formula  symmetry  functional  result
YGa₂  #191  rSCAN  density of states within about 0.2 eV of the Fermi level 0.360 states/eV per atom; mean Fermi velocity 6.851 10⁵ m/s
Cd3HgS4  P-43m  PET-OMAD-S (machine-learned potential)  shear modulus (Hill average) 16.33 GPa; Young's modulus (Hill average) 44.89 GPa; highest zone-centre vibration of the computed cell 278.1 cm⁻¹; energy of mixing from HgS and CdS in the F-43m structure 2.110 meV/atom; Poisson's ratio (Hill average) 0.375; longitudinal speed of sound in a polycrystal 3.829 km/s